Simulation summary

A pair made of a B atom occupying a Ga lattice site and an interstitial F atom in GaN (charge 0, C1 but nearly Cs symmetry, local vibrational mode: the 7th highest of 7, in a phonon gap) was studied in r²SCAN, where its mode kinetic energy fraction on N at 2.00 Å from the defect's F equals 0.31, its fraction of the mode's kinetic energy localized on the defect's F atom equals 0.23, its fraction of the mode's kinetic energy localized on the defect's B atom equals 0.07, its fraction of the mode's kinetic energy on a nearby Ga atom equals 0.06, its mode kinetic energy fraction on N at 1.63 Å from the defect's B equals 0.03 and its polar angle θ of the displacement relative to c (defect F) equals 76 deg.
A pair made of a F atom occupying an O lattice site and a Si atom occupying a Hf lattice site in ordered Hf0.5Zr0.5O2 (Pc) (polar orthorhombic phase, Hf and Zr in alternate (001) planes, charge +1, at a 3-fold site of O, C1 symmetry, local vibrational mode: the 3rd highest of 3, mostly of atoms other than the defect's Si and F) was studied in r²SCAN, where its mode kinetic energy fraction on O at 1.64 Å from the defect's Si equals 0.40, its mode kinetic energy fraction on O at 1.62 Å from the defect's Si equals 0.29, its mode kinetic energy fraction on O at 1.63 Å from the defect's Si equals 0.18, its mode kinetic energy fraction on O at 1.71 Å from the defect's Si equals 0.07 and its fraction of the mode's kinetic energy localized on the defect's Si atom equals 0.02.
Within r²SCAN, a pair made of a N atom occupying a P lattice site and an interstitial H atom in GaP (charge +1, C3v symmetry, local vibrational mode: the 4th highest of 4) is found to have a fraction of the mode's kinetic energy localized on the defect's N atom of 0.64, a fraction of the mode's kinetic energy localized on the defect's H atom of 0.04, a fraction of the mode's kinetic energy on a Ga atom 2.06 Å from the defect's N atom (largest fraction among 3 such atoms) of 0.03, a 2nd highest kinetic energy distribution (KED) fraction among the 3 gallium atoms 2.06 Å from the defect's nitrogen of 0.03, a fraction of the mode's kinetic energy on a Ga atom 2.06 Å from the defect's N atom (3rd largest fraction among 3 such atoms) of 0.03 and a displacement angle θ relative to ⟨111⟩ (defect N) of 0 deg.
Within r²SCAN, N on O's site next to Sr on La's site in rhombohedral LaAlO3 (R-3c) (charge +2, C1 symmetry, local vibrational mode: the highest of 3 found about its light atoms) is found to have a fraction of the mode's kinetic energy localized on the defect's N atom of 0.44, a mode kinetic energy fraction on Al at 1.83 Å from the defect's N of 0.16, a fraction of the mode's kinetic energy on a nearby O atom of 0.14, a mode kinetic energy fraction on O at 1.46 Å from the defect's N of 0.13, a mode kinetic energy fraction on O at 1.51 Å from the defect's N of 0.08 and a polar angle θ of the displacement relative to c (defect N) of 61 deg.
Within r²SCAN, C on O's site next to Si on Hf's site in HfO2 (Pca21) (charge +4, at a 4-fold site of O, C1 symmetry, local vibrational mode: the 4th highest of 5) is found to have a fraction of the mode's kinetic energy localized on the defect's Si atom of 0.24, a proportion of the vibrational mode's kinetic energy carried by an O neighbour 1.28 Å away from the C of the defect (greater share of 2 such neighbours) of 0.21, a proportion of the vibrational mode's kinetic energy carried by an O neighbour 1.28 Å away from the C of the defect (lesser share of 2 such neighbours) of 0.19, a mode kinetic energy fraction on O at 1.68 Å from the defect's Si of 0.12, a mode kinetic energy fraction on O at 1.66 Å from the defect's Si of 0.12 and a fraction of the mode's kinetic energy localized on the defect's C atom of 0.07.
Within r²SCAN, a pair made of a Ca atom occupying a Ga lattice site and a Si atom occupying a Ga lattice site in β-Ga2O3 (C2/m) (charge 0, at a 6-fold site of Ga and a 4-fold site of Ga, C1 symmetry, local vibrational mode: the 3rd highest of 4, mainly a stretch of O-Si) (remark: may lie within the host's longitudinal optical band) is found to have a proportion of the vibrational mode's kinetic energy carried by an O neighbour 1.66 Å away from the Si of the defect (greater share of 2 such neighbours) of 0.47, a fraction of the mode's kinetic energy localized on the defect's Si atom of 0.32, a proportion of the vibrational mode's kinetic energy carried by an O neighbour 1.66 Å away from the Si of the defect (lesser share of 2 such neighbours) of 0.05 and a mode kinetic energy fraction on O at 1.61 Å from the defect's Si of 0.03.
Within r²SCAN, a pair made of a F atom occupying an O lattice site and an interstitial H atom in cubic Sc2O3 (Ia-3) (charge 0, C1 symmetry, local vibrational mode: the highest of 3) is found to have a fraction of the mode's kinetic energy localized on the defect's H atom of 0.98 and a displacement angle θ relative to ⟨111⟩ (defect H) of 14 deg.
A pair made of a B atom occupying a Si lattice site and an interstitial O atom in zincblende Si0.5Ge0.5 (an ordered alloy, charge -1, C1 but nearly Cs symmetry, local vibrational mode: the 3rd highest of 6, mainly a stretch of Ge-B) was studied in r²SCAN (remark: the structure may be metastable in r2SCAN; less sure, as it changed much with one k-point), where its fraction of the mode's kinetic energy localized on the defect's B atom equals 0.92, its squared amplitude of the normalized mass-weighted eigenvector on a Ge atom 2.14 Å from the defect B equals 0.04 and its displacement angle θ relative to ⟨111⟩ (defect B) equals 12 deg.